{"compound": "the aqueous cleavage of the Si-O bond of Si(OH)3-OH by F⁻", "system": "4 further explicit waters, etchant at 1 mol/L, associative path", "method": "ωB97M-V/SMD//B3LYP-D4", "remark": "this method missed its lab check", "relative electronic energy of the pre-reactive complex (separated reactants set to zero) [kJ/mol]": -62.1, "electronic energy of the first transition state (Si-F bond formation) relative to the separated reactants [kJ/mol]": -34.9, "ΔEel(separated reactants → intermediate adduct) [kJ/mol]": -56.1, "E_elec(TS2, Si–O breaking and H transfer) − E_elec(separated reactants) [kJ/mol]": 3.9, "electronic energy of the post-reaction complex with respect to the separated reactants [kJ/mol]": -46.6}
{"compound": "the aqueous cleavage of the Si-O bond of Si-OH at a corner of the cube Si8O12, whose other corners bear H (a cluster model of SiO2) by OH⁻", "system": "3 further explicit waters, etchant at 1 mol/L, associative path", "method": "ωB97M-V/SMD//B3LYP-D4", "remark": "this method missed its lab check", "relative electronic energy of the pre-reactive complex (separated reactants set to zero) [kJ/mol]": -91.3, "electronic energy change from the isolated reactants to the first TS (silicon–oxygen bond formation and hydrogen transfer) [kJ/mol]": -26.5, "ΔEel(separated reactants → intermediate adduct) [kJ/mol]": -74.6, "E_elec(TS2, Si–O breaking and H transfer) − E_elec(separated reactants) [kJ/mol]": -25.6, "electronic energy of the post-reaction complex with respect to the separated reactants [kJ/mol]": -91.7}
{"compound": "SiGe oxide etching by HF₂⁻(aq) (cluster Ge(OH)₃-OSiH₃, Ge-O bond broken)", "system": "associative path, 1 extra explicit water, 1 M etchant", "method": "ωB97M-V/SMD//B3LYP-D4", "remark": "this method missed its lab check; with so few waters the separated reactants lie too high, so the etchant seems too reactive", "relative electronic energy of the pre-reactive complex (separated reactants set to zero) [kJ/mol]": -56.4, "electronic energy of the first transition state (Ge-F bond formation) relative to the separated reactants [kJ/mol]": -45.6, "ΔEel(separated reactants → intermediate adduct) [kJ/mol]": -66.0, "E_elec(TS2, Ge–O breaking and H transfer) − E_elec(separated reactants) [kJ/mol]": -45.7, "electronic energy of the post-reaction complex with respect to the separated reactants [kJ/mol]": -83.8}
{"compound": "the aqueous oxidation of the Si-H bond of Si(OH)-H on an edge of a ten-atom cage cut from silicon and capped with H, as on a (100) face (a cluster model of silicon) by peracetic acid with HF", "system": "3 further explicit waters, etchant at 1 mol/L, its parts already together, multistep oxidation", "method": "ωB97M-V/SMD//B3LYP-D4", "remark": "this method missed its lab check", "relative electronic energy of the pre-reactive complex (separated reactants set to zero) [kJ/mol]": -44.0, "relative electronic energy of TS1 (Si–O formation and 2 H transfers, separated reactants taken as zero) [kJ/mol]": -4.3, "ΔEel(separated reactants → intermediate adduct) [kJ/mol]": -31.6, "electronic energy of the second transition state relative to the separated reactants (H-O forms, Si-H breaks, O-O breaks and 4 H transfers) [kJ/mol]": 37.5, "electronic energy of the post-reaction complex with respect to the separated reactants [kJ/mol]": -505.9}
{"compound": "Mo–O bond cleavage in MoO₂(OH)-OMoO₂OH (a cluster model of MoO₃) by HF in aqueous solution", "system": "explicit solvation by 2 further H2O, 1 mol dm⁻³ etchant, mechanism in which the metal first coordinates the new ligand", "method": "ωB97M-V/SMD//B3LYP-D4", "remark": "this method missed its lab check; includes the metal's uptake of water; the metal may hold too few waters; forms with a further bridge, which can be much lower, were left out", "relative electronic energy of the pre-reactive complex (separated reactants set to zero) [kJ/mol]": -54.0, "electronic energy change from the isolated reactants to the first TS (molybdenum–fluorine bond formation and hydrogen transfer) [kJ/mol]": -39.8, "electronic energy, with respect to the isolated reactants, of the intermediate with the bond unbroken and a new group other than H2O bound to the metal centre [kJ/mol]": -96.4, "E_elec(TS2, Mo–O breaking and H transfer) − E_elec(separated reactants) [kJ/mol]": -43.1, "electronic energy of the post-reaction complex with respect to the separated reactants [kJ/mol]": -67.0}
{"compound": "the aqueous cleavage of the Si-O bond of Si(OH)-O at a bridgehead of the cage Si(OSiH2O)3SiH (a cluster model of SiO2) by water (helped by H3PO4)", "system": "3 further explicit waters, etchant at 1 mol/L, associative path", "method": "ωB97M-V/SMD//B3LYP-D4", "remark": "this method missed its lab check", "relative electronic energy of the pre-reactive complex (separated reactants set to zero) [kJ/mol]": -46.3, "electronic energy change from the isolated reactants to the first TS (silicon–oxygen bond formation and hydrogen transfer) [kJ/mol]": 12.8, "ΔEel(separated reactants → intermediate adduct) [kJ/mol]": 1.5, "E_elec(TS2, Si–O breaking and H transfer) − E_elec(separated reactants) [kJ/mol]": 15.8, "electronic energy of the post-reaction complex with respect to the separated reactants [kJ/mol]": -37.1}
{"compound": "reaction of NH₂OH, via its O atom, with the WO₃ cluster model WO₂(OH)-OWO₂OH that breaks the W–O bond in aqueous solution", "system": "explicit solvation by 3 further H2O, 1 mol dm⁻³ etchant, mechanism in which the metal first coordinates the new ligand", "method": "ωB97M-V/SMD//B3LYP-D4", "remark": "this method missed its lab check; includes the metal's uptake of water; the metal may hold too few waters; forms with a further bridge, which can be much lower, were left out", "relative electronic energy of the pre-reactive complex (separated reactants set to zero) [kJ/mol]": -142.3, "electronic energy, with respect to the isolated reactants, of the intermediate with the bond unbroken and a new group other than H2O bound to the metal centre [kJ/mol]": -154.1, "TS2 electronic energy (W-O bond breaks, vs. free reactants) [kJ/mol]": -109.9, "electronic energy of the post-reaction complex with respect to the separated reactants [kJ/mol]": -109.8}
{"compound": "In-N bond breaking by F⁻(aq) in InN modeled as an In(NH₂)₂(NH₃)-NHIn(NH₂)₂(NH₃) cluster", "system": "explicit solvation by 3 further H2O, 1 mol dm⁻³ etchant, mechanism in which the metal first coordinates the new ligand", "method": "ωB97M-V/SMD//B3LYP-D4", "remark": "this method missed its lab check; includes the metal's uptake of water; the metal may hold too few waters; forms with a further bridge, which can be much lower, were left out", "relative electronic energy of the pre-reactive complex (separated reactants set to zero) [kJ/mol]": -200.8, "electronic energy of the first transition state (In-F bond formation) relative to the separated reactants [kJ/mol]": -155.2, "electronic energy, with respect to the isolated reactants, of the intermediate with the bond unbroken and a new group other than H2O bound to the metal centre [kJ/mol]": -170.5, "TS2 electronic energy (In-N bond breaks, vs. free reactants) [kJ/mol]": -146.4, "electronic energy of the post-reaction complex with respect to the separated reactants [kJ/mol]": -160.1}
{"compound": "Hf-O bond breaking by F⁻(aq) in HfO₂ modeled as a Hf(OH)F₂-OHf(OH)₃ cluster", "system": "explicit solvation by 3 further H2O, 1 mol dm⁻³ etchant, mechanism in which the metal first coordinates the new ligand", "method": "ωB97M-V/SMD//B3LYP-D4", "remark": "this method missed its lab check; includes the metal's uptake of water; the metal may hold too few waters; forms with a further bridge, which can be much lower, were left out", "relative electronic energy of the pre-reactive complex (separated reactants set to zero) [kJ/mol]": -172.9, "electronic energy of the first transition state (Hf-F bond formation) relative to the separated reactants [kJ/mol]": -143.7, "electronic energy, with respect to the isolated reactants, of the intermediate with the bond unbroken and a new group other than H2O bound to the metal centre [kJ/mol]": -240.6, "TS2 electronic energy (Hf-O bond breaks, vs. free reactants) [kJ/mol]": -173.4, "electronic energy of the post-reaction complex with respect to the separated reactants [kJ/mol]": -188.4}
{"compound": "OH⁻-induced Si–Si cleavage of Si(SiH₃)₂(OH)-SiH₃ in water (cluster model for Si)", "system": "6 extra explicit H2O, [etchant] = 1 M, associative pathway", "method": "ωB97M-V/SMD//B3LYP-D4", "remark": "this method missed its lab check", "relative electronic energy of the pre-reactive complex (separated reactants set to zero) [kJ/mol]": -83.2, "electronic energy change from the isolated reactants to the first TS (silicon–oxygen bond formation and hydrogen transfer) [kJ/mol]": -29.6, "relative electronic energy of the first intermediate (adduct, separated reactants = 0) [kJ/mol]": -54.4, "electronic energy of the second transition state (Si–Si bond breaking) with respect to the isolated reactants [kJ/mol]": -39.1, "electronic energy of the second intermediate (bond cleaved, new group on the central atom) relative to the separated reactants [kJ/mol]": -58.1, "electronic energy of the hydrogen-transfer transition state (TS3) referenced to the infinitely separated reactants [kJ/mol]": -45.7}
{"compound": "Si–N bond rupture upon H₃PO₄ attack on the silicon nitride model compound Si(NH₂)₃-NH₂ in aqueous media", "system": "associative path, 1 extra explicit water, 1 M etchant", "method": "ωB97M-V/SMD//B3LYP-D4", "remark": "this method missed its lab check", "relative electronic energy of the pre-reactive complex (separated reactants set to zero) [kJ/mol]": -92.5, "electronic energy change from the isolated reactants to the first TS (silicon–oxygen bond formation and hydrogen transfer) [kJ/mol]": -74.3, "ΔEel(separated reactants → intermediate adduct) [kJ/mol]": -174.9, "TS2 electronic energy (Si-N bond breaks, vs. free reactants) [kJ/mol]": -112.2, "electronic energy of the post-reaction complex with respect to the separated reactants [kJ/mol]": -215.7}
{"compound": "aqueous cleavage of the Si-N bond of the silicon oxynitride cluster model Si(OSiH₃)₂(NH₂)-NHSiH₃ by OH⁻ with N(CH₃)₄⁺", "system": "1 M pre-complexed etchant, +3 explicit H2O, associative route", "method": "ωB97M-V/SMD//B3LYP-D4", "remark": "this method missed its lab check", "relative electronic energy of the pre-reactive complex (separated reactants set to zero) [kJ/mol]": -44.0, "electronic energy of the first transition state (Si-O bond formation) relative to the separated reactants [kJ/mol]": -33.6, "ΔEel(separated reactants → intermediate adduct) [kJ/mol]": -90.8, "electronic energy at the second saddle point (breaking Si···N bond, 2 transfers of H) with the separated reactants taken as zero [kJ/mol]": -45.4, "electronic energy of the post-reaction complex with respect to the separated reactants [kJ/mol]": -113.1}
{"compound": "the aqueous cleavage of the Si-Si bond of SiH2(SiH3)-SiH3 (a cluster model of silicon) by OH⁻", "system": "no further explicit waters, etchant at 1 mol/L, associative path", "method": "ωB97M-V/SMD//B3LYP-D4", "remark": "this method missed its lab check; with so few waters the separated reactants lie too high, so the etchant seems too reactive", "relative electronic energy of the pre-reactive complex (separated reactants set to zero) [kJ/mol]": -8.3, "electronic energy of the first transition state (Si-O bond formation) relative to the separated reactants [kJ/mol]": -7.3, "relative electronic energy of the first intermediate (adduct, separated reactants = 0) [kJ/mol]": -53.8, "electronic energy of the second intermediate (bond cleaved, new group on the central atom) relative to the separated reactants [kJ/mol]": -53.9, "electronic energy of the hydrogen-transfer transition state (TS3) referenced to the infinitely separated reactants [kJ/mol]": -35.2, "electronic energy of the post-reaction complex with respect to the separated reactants [kJ/mol]": -117.9}
{"compound": "aqueous cleavage of the Si-Si bond of SiH(OSiH3)2-SiH3 (a cluster model of silicon's native oxide) by water (helped by H3PO4)", "system": "3 extra explicit H2O, [etchant] = 1 M, associative pathway", "method": "ωB97M-V/SMD//B3LYP-D4", "remark": "this method missed its lab check", "relative electronic energy of the pre-reactive complex (separated reactants set to zero) [kJ/mol]": -32.8, "electronic energy change from the isolated reactants to the first TS (silicon–oxygen bond formation and hydrogen transfer) [kJ/mol]": 20.7, "ΔEel(separated reactants → intermediate adduct) [kJ/mol]": 8.2, "Eel(TS2) − Eel(separated reactants) for Si-Si cleavage and 2 H transfers [kJ/mol]": 43.5, "electronic energy of the post-reaction complex with respect to the separated reactants [kJ/mol]": -152.6}
{"compound": "aqueous cleavage of the Ge-Ge bond of Ge(OGeH3)2(GeH3)-GeH3 (a cluster model of germanium under its native oxide) by HF", "system": "3 extra explicit H2O, [etchant] = 1 M, associative pathway", "method": "ωB97M-V/SMD//B3LYP-D4", "remark": "this method missed its lab check", "relative electronic energy of the pre-reactive complex (separated reactants set to zero) [kJ/mol]": -47.0, "relative electronic energy of TS1 (Ge–F formation and 2 H transfers, separated reactants taken as zero) [kJ/mol]": 8.3, "relative electronic energy of the first intermediate (adduct, separated reactants = 0) [kJ/mol]": -8.2, "electronic energy of the second intermediate (bond cleaved, new group on the central atom) relative to the separated reactants [kJ/mol]": 53.4, "electronic energy of the hydrogen-transfer transition state (TS3) referenced to the infinitely separated reactants [kJ/mol]": 65.7, "electronic energy of the post-reaction complex with respect to the separated reactants [kJ/mol]": -60.2}
{"compound": "HF₂⁻-induced Si–Si cleavage of SiF₃-SiH₂SiH₃ in water (cluster model for Si)", "system": "3 extra explicit H2O, [etchant] = 1 M, associative pathway", "method": "ωB97M-V/SMD//B3LYP-D4", "remark": "this method missed its lab check", "relative electronic energy of the pre-reactive complex (separated reactants set to zero) [kJ/mol]": -39.6, "relative electronic energy of the first intermediate (adduct, separated reactants = 0) [kJ/mol]": -81.1, "ΔE(TS2) relative to separated reactants, Si-F bond formation with H transfer [kJ/mol]": -65.0, "electronic energy of the second intermediate (adduct) relative to the isolated reactants [kJ/mol]": -90.3, "electronic energy of the third transition state relative to the separated reactants (Si-Si breaks and H transfer) [kJ/mol]": -34.6, "electronic energy of the post-reaction complex with respect to the separated reactants [kJ/mol]": -226.8}
{"compound": "HfF₃-NH₂ + HF₂⁻ reaction in water (Hf–N cleavage, cluster model of an oxidized Hf nitride surface)", "system": "explicit solvation by 3 further H2O, 1 mol dm⁻³ etchant, mechanism in which the metal first coordinates the new ligand", "method": "ωB97M-V/SMD//B3LYP-D4", "remark": "this method missed its lab check; includes the metal's uptake of water; the metal may hold too few waters", "relative electronic energy of the pre-reactive complex (separated reactants set to zero) [kJ/mol]": -221.4, "electronic energy change from the isolated reactants to the first TS (hafnium–fluorine bond formation and hydrogen transfer) [kJ/mol]": -203.4, "ΔE_elec(separated reactants → IM1, bond unbroken, new metal-bound group other than H2O) [kJ/mol]": -257.3, "electronic energy of the second transition state (formation of the Hf–F bond) with respect to the isolated reactants [kJ/mol]": -239.4, "electronic energy ΔE of intermediate 2 measured from the isolated reactants, with the bond retained and a new non-aqua ligand on the metal [kJ/mol]": -301.0, "electronic energy of the third saddle point (Hf-N breaking) relative to the separated-reactant limit [kJ/mol]": -257.9}
{"compound": "Cd–Te oxidation by H₂O₂(aq) in CdTe modeled as the Cd(OH)(H₂O)₂-TeH cluster", "system": "stepwise oxidation mechanism, 3 additional explicit waters, etchant concentration 1 mol/L", "method": "ωB97M-V/SMD//B3LYP-D4", "remark": "this method missed its lab check; a structure keeps a stray imaginary mode; includes the metal's uptake of water; the metal may hold too few waters", "relative electronic energy of the pre-reactive complex (separated reactants set to zero) [kJ/mol]": -74.3, "electronic energy of the first intermediate relative to the separated reactants (with the bond whole and no new group other than water on the metal after the oxidant has split) [kJ/mol]": -237.6, "electronic energy of TS2 (H transfer) relative to the separated reactants [kJ/mol]": -223.9, "electronic energy of the second intermediate relative to the separated reactants (with the bond whole and no new group other than water on the metal after the oxidant has split) [kJ/mol]": -234.5, "E_elec of the Cd–O bond-forming transition state TS3 relative to the sum of the isolated reactant energies [kJ/mol]": -219.3, "electronic energy of the third intermediate relative to the separated reactants (with the bond whole and a new group other than water on the metal after the oxidant has split) [kJ/mol]": -242.4}
{"compound": "rupture of the Si-N bond of Si(NH₂)(OH)₂-NHSiH₃ (cluster model of silicon nitride) in aqueous solution by the anion HO₂⁻ with its O-O bond kept", "system": "3 extra explicit H2O, [etchant] = 1 M, associative pathway", "method": "ωB97M-V/SMD//B3LYP-D4", "remark": "this method missed its lab check", "relative electronic energy of the pre-reactive complex (separated reactants set to zero) [kJ/mol]": -68.9, "electronic energy of the first transition state (Si-O bond formation) relative to the separated reactants [kJ/mol]": -33.2, "relative electronic energy of the first intermediate (adduct, separated reactants = 0) [kJ/mol]": -65.0, "electronic energy of TS2 (H transfer) relative to the separated reactants [kJ/mol]": -29.9, "electronic energy of the second intermediate (adduct) relative to the isolated reactants [kJ/mol]": -45.8, "electronic energy of the third saddle point (Si-N breaking) relative to the separated-reactant limit [kJ/mol]": -33.5}
{"compound": "the aqueous cleavage of the Sc-O bond of Sc(OH)F(H2O)-OSc(OH)2(H2O) (a cluster model of Sc2O3) by H3PO4", "system": "3 further explicit waters, etchant at 1 mol/L, a path on which the metal first binds the new group", "method": "ωB97M-V/SMD//B3LYP-D4", "remark": "this method missed its lab check; includes the metal's uptake of water; the metal may hold too few waters; forms with a further bridge, which can be much lower, were left out", "relative electronic energy of the pre-reactive complex (separated reactants set to zero) [kJ/mol]": -214.2, "electronic energy of the second transition state (formation of the Sc–O bond) with respect to the isolated reactants [kJ/mol]": -227.4, "electronic energy ΔE of intermediate 2 measured from the isolated reactants, with the bond retained and a new non-aqua ligand on the metal [kJ/mol]": -257.2}
{"compound": "Si–O bond cleavage in Si(OH)F₂-OSiH₃ (a cluster model of SiO₂) by OH⁻ in aqueous solution", "system": "associative path, 1 extra explicit water, 1 M etchant", "method": "ωB97M-V/SMD//B3LYP-D4", "remark": "this method missed its lab check; with so few waters the separated reactants lie too high, so the etchant seems too reactive", "relative electronic energy of the pre-reactive complex (separated reactants set to zero) [kJ/mol]": -110.7, "relative electronic energy of TS1 (Si–O formation and 2 H transfers, separated reactants taken as zero) [kJ/mol]": -55.0, "ΔEel(separated reactants → intermediate adduct) [kJ/mol]": -150.1, "E_elec(TS2, Si–O breaking and H transfer) − E_elec(separated reactants) [kJ/mol]": -84.6, "electronic energy of the post-reaction complex with respect to the separated reactants [kJ/mol]": -141.4}
{"compound": "oxidation by aqueous H₂O₂ of the Si–Si bond in silicon modeled as a Si(SiH₃)F₂–SiH₃ cluster", "system": "without additional explicit water molecules, one-step (concerted) oxidation, etchant at 1 M", "method": "ωB97M-V/SMD//B3LYP-D4", "remark": "this method missed its lab check", "relative electronic energy of the pre-reactive complex (separated reactants set to zero) [kJ/mol]": -20.0, "electronic energy of the post-reaction complex with respect to the separated reactants [kJ/mol]": -584.7}
{"compound": "aqueous HF + H₃O⁺ attack on the Ge-H bond of the SiGe model cluster GeH(SiH₃)₂-H", "system": "1 M pre-complexed etchant, +3 explicit H2O, direct reaction, no adduct formed", "method": "ωB97M-V/SMD//B3LYP-D4", "remark": "this method missed its lab check", "relative electronic energy of the pre-reactive complex (separated reactants set to zero) [kJ/mol]": -20.2, "TS ΔEel vs. isolated reactants (Ge-F forming, Ge-H breaking, 3 H transfers) [kJ/mol]": 88.7, "electronic energy of the post-reaction complex with respect to the separated reactants [kJ/mol]": -19.7}
{"compound": "Si-Si bond cleavage in SiH(SiH₃)₂-SiH₃ (a cluster model of silicon) by HF in aqueous solution", "system": "associative path, 1 extra explicit water, 1 M etchant", "method": "ωB97M-V/SMD//B3LYP-D4", "remark": "this method missed its lab check", "relative electronic energy of the pre-reactive complex (separated reactants set to zero) [kJ/mol]": -11.4, "electronic energy change from the isolated reactants to the first TS (silicon–fluorine bond formation and hydrogen transfer) [kJ/mol]": 105.1, "ΔEel(separated reactants → intermediate adduct) [kJ/mol]": 94.2, "second-TS electronic energy referenced to the separated reactants, Si-Si breaks and H transfer [kJ/mol]": 109.0, "electronic energy of the post-reaction complex with respect to the separated reactants [kJ/mol]": -82.4}
{"compound": "reaction in which H₃PO₄ cleaves the Ge–N bond of GeF₃-NH₂, a model fragment of an oxidised germanium nitride surface, in an aqueous medium", "system": "3 extra explicit H2O, [etchant] = 1 M, associative pathway", "method": "ωB97M-V/SMD//B3LYP-D4", "remark": "this method missed its lab check", "relative electronic energy of the pre-reactive complex (separated reactants set to zero) [kJ/mol]": -33.0, "electronic energy change from the isolated reactants to the first TS (germanium–oxygen bond formation and hydrogen transfer) [kJ/mol]": -29.9, "relative electronic energy of the first intermediate (adduct, separated reactants = 0) [kJ/mol]": -123.0, "electronic energy of the second transition state (formation of the Ge–O bond) with respect to the isolated reactants [kJ/mol]": -106.3, "electronic energy of the second intermediate (adduct) relative to the isolated reactants [kJ/mol]": -172.0, "electronic energy of the third transition state relative to the separated reactants, Ge-N breaks and 3 H transfers [kJ/mol]": -77.3}
{"compound": "the aqueous cleavage of the Si-Si bond of Si(SiH3)(OH)2-SiH3 (a cluster model of silicon) by HF", "system": "2 further explicit waters, etchant at 1 mol/L, associative path", "method": "ωB97M-V/SMD//B3LYP-D4", "remark": "this method missed its lab check", "relative electronic energy of the pre-reactive complex (separated reactants set to zero) [kJ/mol]": -34.3, "relative electronic energy of TS1 (Si–F formation and 2 H transfers, separated reactants taken as zero) [kJ/mol]": -1.4, "ΔEel(separated reactants → intermediate adduct) [kJ/mol]": -10.8, "Eel(TS2) − Eel(separated reactants) for Si-Si cleavage and 2 H transfers [kJ/mol]": 21.2, "electronic energy of the post-reaction complex with respect to the separated reactants [kJ/mol]": -166.0}
{"compound": "aqueous cleavage of the Si-Si bond of SiH(OSiH3)2-SiH3 (a cluster model of silicon's native oxide) by OH⁻ with N(CH3)4⁺", "system": "1 M pre-complexed etchant, +3 explicit H2O, associative route", "method": "ωB97M-V/SMD//B3LYP-D4", "remark": "this method missed its lab check", "relative electronic energy of the pre-reactive complex (separated reactants set to zero) [kJ/mol]": -38.7, "electronic energy change from the isolated reactants to the first TS (silicon–oxygen bond formation and hydrogen transfer) [kJ/mol]": -37.0, "relative electronic energy of the first intermediate (adduct, separated reactants = 0) [kJ/mol]": -88.4, "electronic energy of the second transition state (Si–Si bond breaking) with respect to the isolated reactants [kJ/mol]": -75.4, "electronic energy of the second intermediate (bond cleaved, new group on the central atom) relative to the separated reactants [kJ/mol]": -96.9, "electronic energy of the hydrogen-transfer transition state (TS3) referenced to the infinitely separated reactants [kJ/mol]": -84.2}
{"compound": "the aqueous oxidation of the Si-Si bond of Si(OH)3-SiH2OH (a cluster model of silicon) by H2O2", "system": "3 further explicit waters, etchant at 1 mol/L, multistep oxidation", "method": "ωB97M-V/SMD//B3LYP-D4", "remark": "this method missed its lab check", "relative electronic energy of the pre-reactive complex (separated reactants set to zero) [kJ/mol]": -55.0, "relative electronic energy of TS1 (Si–O formation and 2 H transfers, separated reactants taken as zero) [kJ/mol]": 12.4, "relative electronic energy of the first intermediate (adduct, separated reactants = 0) [kJ/mol]": 0.0, "electronic energy of TS2 (H transfer) relative to the separated reactants [kJ/mol]": 0.5, "electronic energy of the second intermediate (adduct) relative to the isolated reactants [kJ/mol]": -16.5, "electronic energy of the third transition state relative to the separated reactants (Si-O forms, Si-Si breaks, O-O breaks and 2 H transfers) [kJ/mol]": 30.7}
{"compound": "the aqueous cleavage of the Si-N bond of Si(NH2)2(OH)-N(SiH3)2 (a cluster model of silicon nitride) by HF with HCl", "system": "3 further explicit waters, etchant at 1 mol/L, its parts already together, associative path", "method": "ωB97M-V/SMD//B3LYP-D4", "remark": "this method missed its lab check", "relative electronic energy of the pre-reactive complex (separated reactants set to zero) [kJ/mol]": -99.6, "electronic energy change from the isolated reactants to the first TS (silicon–fluorine bond formation and hydrogen transfer) [kJ/mol]": -86.1, "relative electronic energy of the first intermediate (adduct, separated reactants = 0) [kJ/mol]": -128.0, "electronic energy of TS2 (H transfer) relative to the separated reactants [kJ/mol]": -127.0, "electronic energy of the second intermediate (adduct) relative to the isolated reactants [kJ/mol]": -177.6, "E_elec of the Si–O bond-forming transition state TS3 relative to the sum of the isolated reactant energies [kJ/mol]": -174.4}
{"compound": "Si-Si back-bond oxidation of edge SiHF-Si on an H-saturated Si10 cluster mimicking a (100) silicon face, by peroxyacetic acid and HF in water", "system": "microsolvated by 3 additional waters, 1 M etchant with its components preassociated, oxidation via a stepwise route", "method": "ωB97M-V/SMD//B3LYP-D4", "remark": "this method missed its lab check", "relative electronic energy of the pre-reactive complex (separated reactants set to zero) [kJ/mol]": -36.3, "electronic energy change from the isolated reactants to the first TS (silicon–oxygen bond formation and hydrogen transfer) [kJ/mol]": -14.0, "ΔEel(separated reactants → intermediate adduct) [kJ/mol]": -20.5, "ZPE-uncorrected electronic energy of TS2 relative to separated reactants, Si-O forming, Si-Si and O-O breaking plus H transfer [kJ/mol]": 10.3, "electronic energy of the post-reaction complex with respect to the separated reactants [kJ/mol]": -545.1}
{"compound": "the aqueous cleavage of the Ge-Ge bond of Ge(OGeH3)(GeH3)2-GeH3 (a cluster model of germanium under its native oxide) by HF", "system": "3 further explicit waters, etchant at 1 mol/L, direct path with no adduct", "method": "ωB97M-V/SMD//B3LYP-D4", "remark": "this method missed its lab check", "relative electronic energy of the pre-reactive complex (separated reactants set to zero) [kJ/mol]": -39.4, "electronic energy of the first transition state relative to the separated reactants (Ge-F forms, Ge-Ge breaks and H transfer) [kJ/mol]": 80.4, "electronic energy of the intermediate (bond cleaved, new group on the center) relative to the separated reactants [kJ/mol]": 68.8, "electronic energy of TS2 (H transfer) relative to the separated reactants [kJ/mol]": 75.2, "electronic energy of the post-reaction complex with respect to the separated reactants [kJ/mol]": -43.4}
{"compound": "reaction of SnF₃-NHSn(OH)₃ (a model cluster for the oxidized tin nitride surface) with H₂O₂ in water that breaks the Sn–N bond without O–O cleavage", "system": "explicit solvation by 3 further H2O, 1 mol dm⁻³ etchant, mechanism in which the metal first coordinates the new ligand", "method": "ωB97M-V/SMD//B3LYP-D4", "remark": "this method missed its lab check; includes the metal's uptake of water; the metal may hold too few waters; forms with a further bridge, which can be much lower, were left out", "relative electronic energy of the pre-reactive complex (separated reactants set to zero) [kJ/mol]": -255.8, "electronic energy of the first transition state (Sn-O bond formation) relative to the separated reactants [kJ/mol]": -219.0, "ΔE_elec(separated reactants → IM1, bond unbroken, new metal-bound group other than H2O) [kJ/mol]": -244.5, "electronic energy of TS2 (H transfer) relative to the separated reactants [kJ/mol]": -229.4, "electronic energy ΔE of intermediate 2 measured from the isolated reactants, with the bond retained and a new non-aqua ligand on the metal [kJ/mol]": -253.6, "electronic energy of the third saddle point (Sn-N breaking) relative to the separated-reactant limit [kJ/mol]": -167.4}